First-principles data

Formula	Space group	Functional	Result
Ag₃Au₃In	P6₃/m	r2SCAN	interband ε2 averaged over 800–2500 nm 51
CaCdF₆Tl₂	P4/mmm	r2SCAN	E above hull 25 meV/atom; E_coh 4.01 eV per atom; ρ_calc 6.47 g/cc; heat of formation with spin-orbit effects included -2.713 eV per atom
NiAs-type chromium(II) selenide	-	r2SCAN	magnetization 1.21 T; spin polarization P at the Fermi energy 100 %
K3TlTh2Se6	C2/m	r2SCAN+rVV10	mean atoms-in-molecules (AIM) basin volume for K 22.1 Å^3; mean atoms-in-molecules (AIM) basin volume for Tl 31.7 Å^3; mean atoms-in-molecules (AIM) basin volume for Th 22.7 Å^3; mean atoms-in-molecules (AIM) basin volume for Se 39.9 Å^3
RbTl2AlF6	R-3m	r2SCAN + spin-orbit coupling	valence-band spin splitting 0.00 meV; k-linear spin-splitting coefficient of the valence band 0.00 eV Å; magnitude of the conduction-band spin splitting 0.00 meV; conduction band spin splitting parameter αc 0.00 eV Å
GeRhSiY₂	C2/m	r2SCAN	unscreened Drude plasma energy 2.82 eV; smallest eigenvalue of the unscreened plasma frequency tensor 2.38 eV; lowest bulk plasmon energy 15.65 eV; solar energy absorption of an opaque layer 51 %; daylight transmittance of a 10 nm film 32 %; energy width ΔE of the hyperbolic window 0.00 eV
Ba₂PPd₆Pt	C2/m	r2SCAN	mean atoms-in-molecules (AIM) basin volume for Ba 25.7 Å^3; mean atoms-in-molecules (AIM) basin volume for Pd 20.3 Å^3; mean atoms-in-molecules (AIM) basin volume for Pt 25.0 Å^3; mean atoms-in-molecules (AIM) basin volume for P 14.5 Å^3
Ag₂BiO₃	Pnna	r2SCAN	volume-normalised absorption cross-section of a small spherical particle in water over 400–700 nm 9.9 μm²/μm³; volume-normalised absorption cross-section of a small spherical particle in water over 700–1350 nm 9.4 μm²/μm³